Computed values

1. oxidative addition reaction IrCl(CO)3 + SiH2Cl2 → Ir(SiH2Cl)Cl2(CO)3 in the gas phase: ωB97X-D3(BJ) reaction entropy at 298 K and 1 bar -168.0 J/(mol K), zero-point contribution to the reaction enthalpy 2.8 kJ/mol
2. HfO2 (Pca21), Sr on Hf's site, charge -1, spin 1/2, about C1 symmetry, nucleus: Hf with 7 O at 2.01 to 2.32 Å, 2.08 Å from the atom with the most spin: r²SCAN on HSE06 geometries (remark: this charge is never the stable one; the electron may be partly the host's own) net spin on the atom (in its Voronoi cell) -0.011 electrons
3. hydroxylated anatase TiO2(001), with 4.7 terminal OH per nm², surface Ti atom (bonded to 5 O, and to N of the adsorbate; 1.5 Å below the adsorbate-free surface's top heavy atom; one of 2 alike) beside intact adsorbed Hf(NMe2)4, coverage 0.78 per nm²: r²SCAN ΔSCF on r²SCAN+rVV10 geometries (remark: its lab check passed, but had no case like this; the real surface's full reconstruction is left out; at best metastable, as a reacted form is lower; less sure for a transition metal in a compound) initial-state part of the Ti 2p3/2 shift (relative to the substrate's own line) -0.24 eV
4. bare Ru(0001) slab, C atom (bonded to N and 3 C; C-N 1.47 Å, C-C 1.53 Å) of intact adsorbed Mo(NtBu)2(NMe2)2, coverage 0.63 per nm²: PBEsol ΔSCF on r²SCAN+rVV10 geometries (remark: not checked against measurements; partly dissociated, with a bond stretched by over 18%) core-level C 1s binding-energy shift (relative to C bonded to N and 3 C in gaseous Mo(NtBu)2(NMe2)2, after adding the adsorbate-free surface's work function) 0.12 eV
5. carbon on the oxygen site with added hydrogen near the interface of a-Al2O3 on a-In3GaZn2O8, 5.3 Å into the amorphous In3GaZn2O8 from interface 1: TASK (remark: one site in one model; the glass itself may hold the carrier; the passivant doesn't stay bonded at the defect; includes a wider rearrangement of the stack; an unsure charge correction; its depth differs with its charge; the same calculation in HSE06 missed its lab check) transition level above valence band of amorphous In3GaZn2O8 (+7/+5) 1.48 eV
6. amorphous In2O3, In atom (with a share of the trapped electrons; neighbours O at 2.16, 2.17, 2.18 and 2.26 Å; nearest metal In at 2.92 Å; 2.58 Å from the defect) at interstitial H (charge -1; as a hydroxyl; nearest metals In at 2.6 Å, In at 2.7 Å, In at 2.7 Å, In at 2.7 Å and In at 2.9 Å): r²SCAN (remark: not checked against measurements; a learned potential made the glass; it may ionize in a larger cell; metals trap two of the electrons, and in HSE06 such forms are almost never as stable as charge +1; without the cell's charged background, about 0.2 eV higher per unit of positive charge; with the core hole its sign may differ) initial-state In 1s binding-energy shift (relative to its element's mean in the defect-free film) 0.47 eV, initial-state In 1s binding-energy shift (relative to the same atom without the defect) 0.52 eV
7. bare Cu(100), ordered monolayer of the thiol C6H5F9S (R-SH → RS* + ½ H2, R = 1H,1H,2H,2H-perfluorohexyl), 2.63 molecules per nm², 1 per cell: optB88-vdW on rev-vdW-DF2 geometries (remark: not checked against measurements; noisy by about 0.05 eV) work function of the uncoated surface 4.84 eV
8. interstitial In in amorphous La2O3, charge +2, mean over cells' lowest sites: r²SCAN (remark: this method missed its lab check; a learned potential made the glass; an electronic state is unsure) distance from In to its nearest atom 2.08 Å
9. diamond (C), Pd_C, charge +1, spin 1/2, about C3v symmetry, nucleus: C with 4 C at 1.52 to 1.54 Å, 3.64 Å from the atom with the most spin, mean of 3 alike: DD-PBE0 on HSE06 geometries isotropic ¹³C hyperfine coupling a 8.65 MHz, axial ¹³C hyperfine coupling b (A∥ = a + 2b) 1.42 MHz, net spin on the atom (in its Voronoi cell) 0.009 electrons
10. AlH adsorbed on Al/Cu-terminated η2-CuAl (001) (b < c < a axis convention): RPBE//rev-vdW-DF2 (remark: the same calculation in rev-vdW-DF2 missed its lab check) formation energy (against Al(s) and H2(g)) -0.04 eV
11. the aqueous reaction Si(NH2)2(NHSiH3)2 + H2O2 → NH3 + Si(NH2)(OOH)(NHSiH3)2, undissociated molecules at 1 mol/L in pure water, no explicit solvent: PBE0-D3(BJ)/SMD//B3LYP-D4 (remark: checked against only a few measurements) Gibbs energy of reaction at 25 °C -30.9 kJ/mol
12. O at the Σ3 (112)[1-10] symmetric tilt grain boundary (coherent twin) in bcc W, interstitial, 8.13 solute atoms per nm²: PBEsol + Landauer transport (remark: the same calculation in r2SCAN missed its lab check on pure metals' clean boundaries; may not be converged) specific resistance added to the clean boundary's 0.603 fΩ m², specific resistance 1.57 fΩ m², mean electron reflection probability 59.0 %, Landauer conductance per area 0.3768 ×10¹⁵ S/m²
13. transfer of one hydrogen atom from (CH3)3CNH2* to the surface, leaving CH3C(CH2)(CH3)NH2*, on Mo(110) initially covered with 2.3 Cp rings/nm², 1.75 nm² cell: harmonic transition-state theory on RPBE//rev-vdW-DF2 (remark: may be too fast, as any rise to the separated fragments isn't counted; the reactant is unbound in this method, so this means little) log10 of the forward rate constant in s⁻¹ (200 °C) 3.0, log10 of the forward rate constant in s⁻¹ (300 °C) 4.6, log10 of the forward rate constant in s⁻¹ (400 °C) 5.8
14. interstitial Ti in amorphous Si3N4, charge 0, mean over cells: r²SCAN (remark: a learned potential made the glass; charge or spin leaves the guest in some cells) Bader charge of Ti (at the transition state of migration) 1.68 e, net spin moment (at the transition state of migration) 0.5 μB, distance from Ti to its nearest atom (at the transition state of migration) 1.91 Å, strain energy of the glass (at the transition state of migration) 8.32 eV
15. amorphous Co50Mo50 (a-Co50Mo50), melt-quenched, begun with parallel moments: LDA on PBEsol geometries (remark: a learned potential made the glass) mean size of an atom's magnetic moment 0.01 μB, largest size of an atom's magnetic moment 0.59 μB
16. a free-standing (010) film of 10 cation layers cut from β (C2/m) Ga2O3, indexed on a 12.2 × 3.0 × 5.8 Å cell, with 2 × (3 O replaced by 2 N) on each face per 69 Å² cell: r²SCAN+rVV10 (remark: not checked against measurements; it may have no barrier to the lower form; only metastable) effective coordination number in cation layer 1 (counted from the face with the higher vacuum level) 3.3, effective coordination number in cation layer 2 (counted from the face with the higher vacuum level) 4.1, effective coordination number in cation layer 3 (counted from the face with the higher vacuum level) 4.4, effective coordination number in cation layer 4 (counted from the face with the higher vacuum level) 4.8, effective coordination number in cation layer 5 (counted from the face with the higher vacuum level) 4.9, effective coordination number in cation layer 6 (counted from the face with the higher vacuum level) 4.9
17. amorphous InGaZnO4 of low density (5.24 g/cm³), O atom (neighbours Ga at 1.81 Å (which has 4 O), In at 2.06 Å (5 O), In at 2.11 Å (6 O); 2.13 Å from the defect) at an O vacancy (charge +2; the missing O was bonded to 1 In, 1 Ga and 1 Zn; nearest metals Ga at 2.4 Å, In at 2.5 Å, Zn at 2.6 Å, Ga at 2.8 Å and Zn at 3.3 Å), 1 eV broadening, energy scale calibrated to ZnO's measured peak: r²SCAN with half a core hole (remark: not checked against measurements; a learned potential made the glass) peak cross-section of the O K-edge absorption (1st of 3 peaks) 1.01 Mb, peak cross-section of the O K-edge absorption (2nd of 3 peaks) 1.19 Mb, peak cross-section of the O K-edge absorption (3rd of 3 peaks) 0.64 Mb
18. reconstructed F-terminated a-Al2O3 surface, one impact of a neutral 25 eV Ar atom, incident along the normal, on a line that passes 1.32 Å from F 0.7 Å above the top and 1.45 Å from Al 0.5 Å below the top, slab at 0 K, at the moment of the greatest force on the projectile: PBEsol on r²SCAN geometries (remark: not checked against measurements; one trajectory, not a mean; a learned potential made the glass) potential energy (relative to the slab at rest and the projectile far away) 7.49 eV
19. Ge(OH)-OGeOH dissolved in water, before any attack on the bond shown by the dash: B3LYP-D4/C-PCM Ge-O distance (bond to the leaving group) 1.811 Å
20. hexagonal Pd2Si (palladium silicide) (P-62m, No. 189), Nb_Pd, the lowest of the inequivalent sites, rich limits set by the pure elements or spontaneous vacancies, ignoring other compounds: r²SCAN (remark: not checked against measurements) solution energy (Pd-rich, Nb from bulk Nb) 0.85 eV, solution energy (Si-rich, Nb from bulk Nb) -0.19 eV
21. amorphous oxide with a metal composition of In:Ga:Zn = 2:3:1, O atom (bonded to 2 In and 1 Zn; 2.76 Å from the defect) at interstitial H (charge +1; as a hydroxyl; nearest metals Zn at 2.5 Å, Ga at 2.6 Å, In at 2.6 Å, In at 2.7 Å and In at 2.7 Å): HSE06 on r²SCAN geometries (remark: such values missed their lab check; a learned potential made the glass) quadrupole coupling C_Q of ¹⁷O 5.54 MHz
22. shorted FeCAP made of (001)-oriented Pca21 HfO2 and (111)-oriented, titanium-terminated TiN electrodes, 8 cation planes thick, rock-salt TiN strained to fit the film, abrupt single-domain model, polarization counted from cubic fluorite, with 1/2 O removed and 1/2 F added for each outermost cation at its top interface, at the bottom electrode: LDA on r²SCAN+rVV10 geometries (remark: the same calculation in r2SCAN+rVV10 missed its lab check; includes any change in the interface's bonding) change in the electron barrier on polarization switching (pointing away from the electrode minus toward it) -0.20 eV
23. clean AlN(10-10) surface, etch step *NH2 + *NH → *N + NH3(g) (NH3 forming from NH2 and a neighbouring NH; once the site has reacted with 3 HBr), 0.93 nm² cell: rev-vdW-DF2//r²SCAN+rVV10 (remark: not checked against measurements; a better way to the gas may need less; the initial surface may have a lower form) overall barrier (largest rise from any state to a later one, desorption included) 4.07 eV
24. aqueous cleavage of the Si-Si bond of SiF3-SiH2BH3⁻ (a cluster model of boron-doped silicon) by F⁻, 3 further explicit waters, etchant at 1 mol/L, associative path: r²SCAN-D4/SMD//B3LYP-D4 (remark: this method missed its lab check; no saddle was found, so a constrained structure stands in for it; in ωB97M-V/SMD it lies below a neighboring minimum, so is no barrier from that side; continuum solvation is poor at so high a charge) Gibbs energy of the first transition state relative to the separated reactants (Si-F forms, 25 °C) 35.3 kJ/mol
25. reaction Rh(C2H4)(Cp)* → Rh(C2H4)* + (Cp)* on Rh(211): harmonic transition-state theory on r²SCAN+rVV10//rev-vdW-DF2 (remark: the same calculation in rev-vdW-DF2 missed its lab check on barriers; an adsorbate's ring lies on the surface, and has nearly left its metal; no saddle, as the path falls straight to the products; the slab's lower magnetic state isn't used) log10 of the forward rate constant in s⁻¹ (200 °C) 12.5, log10 of the forward rate constant in s⁻¹ (300 °C) 12.5, log10 of the forward rate constant in s⁻¹ (400 °C) 12.6
26. indium zinc oxide (amorphous, 2 In per 1 Zn), In atom (neighbours O at 2.08, 2.08, 2.09, 2.21 and 2.25 Å; nearest metal In at 3.14 Å; 2.89 Å from the defect) at interstitial H (charge +1; as a hydroxyl; nearest metals Zn at 2.4 Å, In at 2.6 Å, Zn at 2.8 Å, In at 2.9 Å and In at 2.9 Å): LAK on r²SCAN geometries (remark: such values missed their lab check, which had only other elements; a learned potential made the glass) quadrupole coupling C_Q of ¹¹⁵In 307 MHz, field-gradient asymmetry η 0.28
27. rearranged form of amorphous Si3N4 with F and NH, one impact of a neutral 25 eV He atom, incident along the normal, on a line that passes 1.77 Å from H 0.7 Å above the top and 1.30 Å from N at the top, slab at 0 K, depths below the host's highest atom, negative above it: r²SCAN molecular dynamics (remark: one trajectory, not a mean; a learned potential made the glass) gain in potential energy (at 111.1 fs) 5.42 eV
28. nitrogen on the oxygen site near the interface of a-HfO2 on a-InGa3Zn2O8, 5.5 Å into the amorphous HfO2 from interface 1, at a site bonded to 4 Hf: TASK (remark: one site in one model; includes a wider rearrangement of the stack; not converged with the cell's size; the same calculation in HSE06 missed its lab check) transition level above valence band of amorphous InGa3Zn2O8 (+5/+4) 1.39 eV, transition level above valence band of amorphous InGa3Zn2O8 (+4/+2) 1.44 eV
29. reaction Ru(Me-amd)2(CO)2* → Ru(CH3NC(CH3)NCH2)(Me-amd)(CO)2* + H* on Al/Ru-terminated RuAl(110), Me-amd: N,N'-dimethylacetamidinate: harmonic transition-state theory on RPBE//rev-vdW-DF2 log10 of the forward rate constant in s⁻¹ (200 °C) 10.1, log10 of the forward rate constant in s⁻¹ (300 °C) 10.6, log10 of the forward rate constant in s⁻¹ (400 °C) 11.0, log10 of the backward rate constant in s⁻¹ (300 °C, per site at unit coverages) 0.6, log10 of the reaction probability per collision from the gas (300 °C) -9.4
30. α-quartz SiO2, Sc_Si: HSE (remark: less sure for a partly filled d or f shell; a charge may not be stable; the carriers may be the host's own; the host's gap may be too narrow; not checked against measurements) transition level above valence band (+1/0) 1.29 eV, transition level below conduction band (+1/0) 6.53 eV
31. amorphous oxide with a metal composition of In:Ga:Zn = 1:3:2, O atom (bonded to 3 Ga and 1 Zn; 2.98 Å from the defect) at an O vacancy holding two H (charge 0; as two H on metals; the missing O was bonded to 1 Ga and 3 Zn; nearest metals Zn at 1.7 Å, Zn at 2.0 Å, Ga at 2.3 Å, Zn at 2.9 Å and Ga at 3.2 Å): r²SCAN (remark: such values missed their lab check; a learned potential made the glass; the sign means little, as η is near 1) quadrupole coupling C_Q of ¹⁷O 2.67 MHz, field-gradient asymmetry η 0.93
32. GaAs (gallium arsenide), As_Ga–V_Ga center, charge 0, spin 1/2, about C1 symmetry, nucleus: As with 4 Ga at 2.45 to 2.47 Å, 4.05 Å from the atom with the most spin: HSE (remark: probably depends on the cell's size; the isotropic part lacks core polarization; in a test radical the isotropic part was over 25% off the all-electron value) isotropic ⁷⁵As hyperfine coupling a 20.0 MHz, axial ⁷⁵As hyperfine coupling b (A∥ = a + 2b) 16.1 MHz